{"compound": "amorphous oxide with a metal composition of In:Ga:Zn = 1:2:1", "system": "O atom (bonded to 1 Ga and 2 Zn; 3.11 Å from the defect) at an O vacancy (charge +2; the missing O was bonded to 2 Ga and 1 Zn; nearest metals Zn at 2.2 Å, Ga at 2.3 Å, Ga at 2.6 Å, Zn at 3.3 Å and Zn at 3.5 Å)", "method": "LAK on r2SCAN geometries", "remark": "such values missed their lab check; a learned potential made the glass", "¹⁷O C_Q [MHz]": 3.66}
{"compound": "an adlayer of NO on Ru(0001)", "system": "1.02 nm² cell", "method": "optB88-vdW//rev-vdW-DF2", "average adsorption energy per adsorbate at a coverage of 15.7 nm⁻² (negative if bound) [eV]": -2.29}
{"compound": "a free-standing (001) film of 3 cation layers cut from monoclinic (P21/c) ZrO2", "system": "bare", "method": "HSE06 on r2SCAN+rVV10 geometries", "remark": "this method missed its lab check; it may have no barrier to the lower form; only metastable; the k-mesh can miss a band edge", "IE from the bulk valence band edge (higher-E_vac face) [eV]": 8.39, "ionisation potential from the bulk valence band maximum at the lower-vacuum-level face [eV]": 8.18}
{"compound": "Si27C18O45H54 model of organosilicate glass (SiCOH) with a methyl-to-silicon ratio of 2:3", "system": "one H2 molecule, site of lowest insertion energy in one supercell, nearest atom of the unperturbed glass 2.87 Å from its center, tightest contact H–H 2.73 Å, thermal motion neglected", "method": "r2SCAN+rVV10", "remark": "the glass is a bond-switching model", "total Bader charge of the molecule [e]": 0.00, "intramolecular bond length [Å]": 0.746, "max. glass-atom displacement [Å]": 0.20, "glass deformation energy E_def [eV]": 0.00}
{"compound": "SF6 adsorbed on AlN(0001), with NH2 on three in four of the top Al atoms and NH3 on the rest", "system": "coverage 1.00 per nm², intact", "method": "r2SCAN+rVV10", "remark": "the slab has an unscreened polarization field", "Bader charge on the adsorbate (net, positive for electron loss) [e]": -0.02, "adsorption-induced vacuum level shift [eV]": -0.03}
{"compound": "amorphous Al3O3N", "system": "one He atom, at one cell's lowest site, centred 2.18 Å from the nearest atom of the undisturbed glass, closest contact He to Al 2.20 Å", "method": "r2SCAN+rVV10", "remark": "not checked against measurements; a learned potential made the glass", "dissolution energy (referenced to the free gas, negative if favorable) [eV]": 0.34, "zero-point energy correction to the solution energy [eV]": 0.06}
{"compound": "Al(CH3)3 adsorbed on Al/Sc-terminated Al3Sc(111) precovered with 10.3 Sc per nm²", "system": "1.16 nm² cell", "method": "optB88-vdW//rev-vdW-DF2", "remark": "the same calculation in rev-vdW-DF2 missed its lab check on clean surfaces; the surface itself rearranges; the program warned about an electronic state", "adsorption energy E_ads (negative = bound) [eV]": -2.60, "shift in adsorption energy vs. the clean surface (positive if weaker) [eV]": -1.49}
{"compound": "β-silicon nitride", "system": "C–O defect pair (C(Si)–O(N)), charge -2, spin 1/2, on the N site with 3 Si at a mean 1.74 Å, about C1 symmetry, nucleus: Si with 4 N at 1.71 to 1.74 Å, 2.51 Å from the atom with the most spin", "method": "DD-PBE0 on HSE06 geometries", "Voronoi spin population of the atom [electrons]": 0.023}